An O atom (bonded to 3 In and 1 Ga; 3.47 Å from the defect) at an O vacancy with one H 2.6 Å away (charge -1; as H on metal; the missing O was bonded to 3 In; the metals nearest to the vacant site are In at 1.7 Å, In at 1.8 Å, In at 2.3 Å, In at 3.1 Å and Ga at 3.4 Å) in amorphous 2:1:1 indium-gallium-zinc oxide was studied in LAK on r2SCAN geometries (remark: such values missed their lab check; a learned potential made the glass; it may ionize in a larger cell; metals trap two of the electrons, and in HSE06 such forms are almost never as stable as charge +1), where its C_Q (e²qQ/h) of ¹⁷O equals -1.33 MHz. The recoil ejection of F from the surface of 1L MoS$_{2}$ with 1.4 F_S substitutions per nm² (F atom 0.27 Å below the topmost atom, with 3 F-Mo bonds to the surface, 5.063 eV recoil along the outward surface normal, 1.40 nm² cell, 0 K, single trajectory) was studied in r2SCAN molecular dynamics (remark: the fragment may still share charge with the slab where its flight was stopped), where its change in potential energy ΔU at t = 7.73 fs equals 0.86 eV, its change in potential energy ΔU at t = 16.59 fs equals 2.07 eV, its change in potential energy ΔU at t = 25.3 fs equals 2.77 eV, its change in potential energy ΔU at t = 37.49 fs equals 3.21 eV, its change in potential energy ΔU at t = 51.49 fs equals 3.42 eV and its change in potential energy ΔU at t = 64.27 fs equals 3.60 eV. A boron vacancy defect next to silicon at the boron position in cubic boron arsenide (lowest-energy structure taken separately for each charge) was studied in HSE06 (remark: not checked against measurements), where its relaxation volume in charge state -1 with the Fermi level at the valence band maximum equals 10.8 Å^3, its relaxation volume for q = -1, E$_{F}$ at the CBM equals 11.8 Å^3, its lowest (most negative or least positive) strain derivative of the formation energy among defect orientations, (001) biaxial tension, charge state -1, Fermi level at the valence band maximum equals -164 meV/%, its biaxial strain coefficient of the defect formation energy ((001) plane, tensile positive), highest value over all orientations, charge state -1, Fermi energy at the valence-band edge equals -117 meV/%, its strain derivative of the defect formation energy for uniaxial stress along [110] (tensile strain positive), charge state -1, E$_{F}$ at the VBM, minimum over defect orientations equals -114 meV/% and its maximum strain derivative of the defect formation energy over orientations, uniaxial tension along [110], charge state -1, Fermi level at the VBM equals -1 meV/%. Within PBEsol on HSE06 geometries, nitrogen at the oxygen position next to aluminum at the zirconium position in baddeleyite (zirconium dioxide) (charge -1, spin 1/2, on the O site with 3 Zr at a mean 2.09 Å, about C1 symmetry, nucleus: N with 1 Al at 2.00 Å and 2 Zr at 2.20 to 2.22 Å, part of the defect and with the most spin) (remark: this charge is never the stable one) is found to have an isotropic hyperfine parameter A$_{iso}$ of ¹⁴N of 15.9 MHz, a ¹⁴N dipolar HFCC A$_{dip}$ (A∥ = A$_{iso}$ + 2A_dip) of 34.3 MHz, an e²Qq/h (¹⁴N) of 5.83 MHz and a spin density integrated over the atom's Voronoi cell of 0.815 electrons. Within rev-vdW-DF2 + harmonic transition-state theory, F penetration into CoSi$_{2}$(110) (Co/Si termination) (θ_F = 4.9 nm⁻² (4 atoms/cell), least-bound atom, IS: lowest subsurface minimum at depth ≤ 2.15 Å, FS: lowest minimum at depth 2.15–4.3 Å, rest of the adlayer still adsorbed) (remark: not checked against measurements; metastable, as a structure with a displaced host atom lies over 1 eV lower) is found to have a log10 of the rate coefficient in 1/s at 200 °C of 8.4, a log10 of the rate coefficient in 1/s at 300 °C of 9.2 and a log10 of the rate coefficient in 1/s at 400 °C of 9.8. F$_{i}$ migration in zirconium [No. 194] (direction of maximum diffusivity, only weakly anisotropic, in 1 bar F$_{2}$, extrapolated from the dilute limit ignoring compound formation) was studied in r2SCAN + harmonic transition-state theory (remark: not checked against measurements; beyond the dilute limit, so only a formal value), where its log10 P (permeability in atoms/m/s, T = 100 °C) equals 57.2, its log10 P (permeability in atoms/m/s, T = 400 °C) equals 39.8 and its log10 P (permeability in atoms/m/s, T = 800 °C) equals 31.8. An In atom (bonded to 5 O; 2.65 Å from the defect) at interstitial H (charge +1; as a hydroxyl; nearest metals Zn at 2.4 Å, In at 2.6 Å, In at 2.7 Å, In at 2.8 Å and Zn at 2.8 Å) in a-InZnO (In:Zn = 5:1) was studied in HSE06 on r2SCAN geometries (remark: such values missed their lab check, which had only other elements; a learned potential made the glass), where its indium-115 quadrupolar coupling C_Q equals -157 MHz. the aqueous cleavage of the Si-Ge bond of Si(OH)2-Ge on an edge of a ten-atom cage cut from silicon and capped with H, as on a (100) face, with Si elsewhere (a cluster model of SiGe) by OH⁻ (3 further explicit waters, etchant at 1 mol/L, associative path) was studied in ωB97M-V/SMD//B3LYP-D4 (remark: this method missed its lab check; in ωB97M-V/SMD it lies below a neighboring minimum, so is no barrier from that side), where its ΔG$_{TS2}$ relative to the free reactants (Si-Ge breaking, T = 25 °C) equals -14.2 kJ/mol. a trivalent germanium center back-bonded to three silicon atoms near the SiO$_{2}$/Si$_{0.75}$Ge$_{0.25}$(001) interface (relaxed Si$_{0.75}$Ge$_{0.25}$) (0.5 Å into the Si0.75Ge0.25 from interface 2, total charge +1, reaction: Ge-H + H on an anion → bare Ge + H2) was studied in HISS (remark: one path at one site in one model; may include a change elsewhere in the stack; the same calculation in HSE06 missed its lab check), where its E$_{a}$ (forward) equals 0.76 eV, its energy of the transition state relative to the final state equals 0.36 eV and its reaction energy equals 0.41 eV. a germanium vacancy close to the Ge(001)/Al$_{2}$O$_{3}$ interface (on the Ge side, 7.6 Å from interface 1 (Al$_{2}$O$_{3}$ on the top (001) face of Ge), site with 4 Ge nearest neighbors) was studied in r2SCAN (remark: one site in one model; a nearby site is lower; a lower state of another sort isn't counted; not converged with the cell's size; the same calculation in HSE06 missed its lab check), where its U_eff = E(q+1) + E(q−1) − 2E(q) at q = -2 equals 0.49 eV. Within PBEsol ΔSCF on r2SCAN+rVV10 geometries, a C atom (bonded to 3 H and C; one of 3 alike) of intact adsorbed GaEt3 on amorphous Al2O3 with 7.2 F per nm² (coverage 0.90 per nm²) (remark: its lab check passed, but had no case like this; one small patch, and a learned potential made the glass; the surface is metastable, as it has a lower form; a bond of the surface opens) is found to have a BE(C 1s) relative to E$_{vac}$ of the surface prior to adsorption (single-line experimental calibration) of 290.76 eV. the reaction CH3OH* → CH3* + OH* on Ru(10-15) precovered with 1.2 dmbd per nm² (1.69 nm² cell, dmbd: 2,3-dimethylbutadiene) was studied in r2SCAN+rVV10//rev-vdW-DF2 (remark: not checked against measurements), where its ΔE$_{rxn}$ (species adsorbed separately) equals -1.65 eV. The band of the antisymmetric Si-C stretch of CH3 bonded to Si (mixed with the rock of CH3 bonded to Si; 2 modes per cell) at the reacting site after the step Si-H* + SiMe3(NMe2) → Si-SiMe3* + HNMe2 on Si(100)-(2×1) with the dangling bond of each dimer atom saturated by H (1.2 nm² supercell) was studied in r2SCAN+rVV10 (remark: not checked against measurements; the product may have lower forms), where its out-of-plane IR intensity per cell equals 0.5 km/mol. An N atom (in NH2; bonded to 2 H, and to Ga of the surface) of the adsorbed product of the step NH3 → NH2* + H* (NH3 dissociates at a bond to H) on clean GaAs(110) surface (adsorbed at an areal density of 0.74/nm²) was studied in r2SCAN ΔSCF on r2SCAN+rVV10 geometries (remark: its lab check passed, but had no case like this; the product may have lower forms), where its BE(N 1s) relative to E$_{vac}$ of the surface prior to adsorption (single-line experimental calibration) equals 401.86 eV. Within r2SCAN, nickel interstitial in amorphous Ta$_{2}$O$_{5}$ (net charge +1, mean of per-cell minimum-energy sites) (remark: this method missed its lab check; a learned potential made the glass) is found to have a d$_{min}$(Ni–X), X = any neighbouring atom of 1.91 Å. A C atom (in C4H12N2Sb; bonded to 3 H and N; one of 4 alike) of the adsorbed product of the step O-H* + Sb(NMe2)3 → O-Sb(NMe2)2* + HNMe2 on (101) surface of α-cristobalite SiO$_{2}$ with a single-silanol density of 4.9 nm⁻² (adsorbed at an areal density of 0.61/nm²) was studied in r2SCAN ΔSCF on r2SCAN+rVV10 geometries (remark: not checked against measurements; the product may have lower forms; less sure, as electrons probably drifted into a level that the hole pulls down), where its core-level C 1s binding-energy shift (relative to C bonded to 3 H and N in gaseous Sb(NMe2)3) equals 0.17 eV and its final-state (screening) part of the C 1s shift (relative to C bonded to 3 H and N in gaseous Sb(NMe2)3) equals -0.56 eV. Within r2SCAN+rVV10, the clean Nb(110) surface after uptake of 26.1 O atoms/nm² (surface unit cell of 0.92 nm²) (remark: a rebuilt layer, which a real surface needn't reach) is found to have a Q$_{Bader}$ (mean) of added O bound to 4 Nb of -1.27 e and a mean O-Nb bond distance for added O coordinated to 4 Nb of 2.151 Å. Zirconium at the hafnium position next to yttrium at the hafnium position in ferroelectric orthorhombic hafnia (charge +1, spin 1, about C1 symmetry, nucleus: Zr with 7 O at 2.03 to 2.26 Å, part of the defect, 4.37 Å from the atom with the most spin) was studied in PBEsol on HSE06 geometries (remark: the electron may be partly the host's own; the isotropic part lacks core polarization), where its ⁹¹Zr dipolar hyperfine term T (A∥ = a$_{iso}$ + 2T) equals 0.11 MHz. interstitial O in amorphous In-Zn oxide (In:Zn = 2:1) (at a site where it rests at charge 0 as a peroxide ion, with O bonded to Zn at 2.02 Å, In at 2.31 Å, and O bonded to In at 2.12 Å, Zn at 2.15 Å, Zn at 2.16 Å) was studied in DD-PBE0 (remark: a learned potential made the glass; not checked against measurements, and a related check on crystals missed; a single hole may be bound too weakly; one site in one model; includes a lasting rearrangement of the glass; a lower form of another sort isn't counted), where its (2-/-) level's depth below the conduction band minimum equals 1.30 eV and its (2-/-) level relative to the valence band maximum equals 1.18 eV. Atomic fluorine adsorbed on the (111) surface of rhodium metal [No. 225] (F adsorption midway between close-packed steps (type B, triangular microfacet), 1-fold coordinated by terrace Rh, F–F spacing 8.0 Å in the step direction, unreconstructed vicinal (332) with 12.3 Å terraces) was studied in PBEsol, where its Δz above the unrelaxed top layer of the terrace equals 1.94 Å and its minimum F-Rh distance equals 1.94 Å. Tellurium at the oxygen position in bixbyite indium(III) oxide [No. 206] (total spin moment of 1 μB in the +3 charge state and 0 μB in the +2 charge state, with a metastable structure in the +2 charge state) was studied in DD-r2SCAN (remark: it has rearranged away from the named sites; one charge is never the lowest (negative U); such values missed their lab check), where its Franck–Condon relaxation energy in charge state +3 after a vertical transition from charge state +2 equals 1.15 eV, its HR factor, q = +3, starting at the q = +2 geometry equals 46, its effective vibrational quantum ħΩ at charge +3 along the generalized coordinate Q between charge states +3 and +2 equals 22 meV, its Franck–Condon relaxation energy in charge state +2 after a vertical transition from charge state +3 equals 1.07 eV, its HR factor, q = +2, starting at the q = +3 geometry equals 47 and its effective vibrational quantum ħΩ at charge +2 along the generalized coordinate Q between charge states +3 and +2 equals 19 meV. Within rev-vdW-DF2, the band of the C-H stretch of CH2 bonded to C and N (the higher in wavenumber of 2 such; one mode per cell) at the reacting site after the step Ge-H* + Hf(NEtMe)4 → Ge-NEtMe* + HfH(NEtMe)3 on Ge(100)-(2×1) with the dangling bond of each dimer atom saturated by H (1.3 nm² supercell) (remark: the product may have lower forms) is found to have a mean length of the bonds involved in the stretch of 1.108 Å. A Ga atom (bonded to 4 O; 2.37 Å from the defect) at interstitial H (charge -1; as H on metal; nearest metals In at 1.8 Å, Ga at 2.4 Å, Ga at 2.9 Å, In at 2.9 Å and Zn at 3.0 Å) in amorphous 3:2:1 indium-gallium-zinc oxide was studied in HSE06 on r2SCAN geometries (remark: such values missed their lab check; a learned potential made the glass; usually not the lowest form at this charge), where its ⁷¹Ga quadrupolar coupling constant C_Q equals -30.6 MHz. Within r2SCAN+rVV10, Li/Ga co-substituted wurtzite ZnO with cation-site fractions of 16.7% Li and 16.7% Ga (zero stress, one Zn$_{32}$Li$_{8}$Ga$_{8}$O$_{48}$ special quasirandom structure (SQS)) is found to have an average QTAIM atomic charge of Zn of 1.28 e, an average QTAIM atomic charge of Li of 0.89 e, an average QTAIM atomic charge of Ga of 1.91 e and an average QTAIM atomic charge of O of -1.32 e. Within ωB97M-V without VV10//ωB97X-D3(BJ), gaseous Cr(CO)4(NH3) (name: amminetetracarbonylchromium) (remark: not checked against measurements) is found to have a mean static electronic polarizability ⟨α⟩ of 16.1 Å^3. Within LAK on r2SCAN geometries, an H atom (neighbours Ga at 1.59 Å (which has 3 O), Ga at 1.99 Å (4 O); nearest O at 2.59 and 2.62 Å) at an O vacancy holding one H (charge +1; as H on metal; the missing O was bonded to 2 Ga and 1 Zn; nearest metals Ga at 1.6 Å, Zn at 2.4 Å, Ga at 2.4 Å, Ga at 3.1 Å and Ga at 3.1 Å) in a-GaZnO (Ga:Zn = 2:1) (remark: such values missed their lab check, which had only other elements; a learned potential made the glass) is found to have a ²H NMR quadrupolar coupling parameter C_Q of 0.076 MHz and an EFG asymmetry parameter η of 0.27. A Zn atom (neighbours O at 1.91, 2.01, 2.10 and 2.11 Å; nearest metal Ga at 3.14 Å) in amorphous Ga-Zn oxide (Ga:Zn = 1:1) (defect-free, quenched sample 6) was studied in r2SCAN ΔSCF (remark: not checked against measurements; a learned potential made the glass), where its E$_{B}$(Zn 2p) − ⟨E$_{B}$(Zn 2p, defect-free film)⟩ equals 0.31 eV. Within RPBE//rev-vdW-DF2, the decomposition of adsorbed Ir(acac)3 to adsorbed Ir(acac)2 and adsorbed acetylacetonate on the iridium (211) surface precovered with 4.4 aluminum atoms per square nanometer (1.82 nm² cell, acac: acetylacetonate) (remark: DFT didn't follow the whole path; the reactant is unbound in this method, so this means little) is found to have an activation barrier relative to the adsorbed reactant of 0.19 eV. Within DD-PBE0 on HSE06 geometries, oxygen at the nitrogen position next to magnesium at the boron position in hexagonal boron nitride (S = 1/2 center of roughly Cs symmetry in charge state +1, lattice constants from experiment) is found to have a net unpaired spin on all boron atoms combined of 0.03 electrons, a net unpaired spin on all magnesium atoms combined of 0.00 electrons, a net unpaired spin on all nitrogen atoms combined of 0.98 electrons and a net unpaired spin on all oxygen atoms combined of 0.00 electrons. Within optB88-vdW//rev-vdW-DF2, the reaction Al(CH3CH(CH2)CH3)2(acac)* → Al(CH3CH(CH2)CH3)2* + acac* on Al/Cu-terminated θ-CuAl2(101) (acac: acetylacetonate) (remark: this method puts whole depositions too far uphill) is found to have a ΔE$_{rxn}$ (species adsorbed separately) of 0.12 eV. Within PBEsol on r2SCAN geometries, a scandium substitutional in copper [No. 225] (remark: not checked against measurements) is found to have a solution energy of Sc relative to bulk Sc of -0.19 eV. Within HSEsol, interstitial hydrogen next to lanthanum at the hafnium position in hafnon (hafnium silicate) (lowest-energy structure taken separately for each charge) (remark: not checked against measurements) is found to have a relaxation volume in charge state +1 with the Fermi level at the valence band maximum of 18.0 Å^3 and a relaxation volume for q = +1, E$_{F}$ at the CBM of 21.6 Å^3.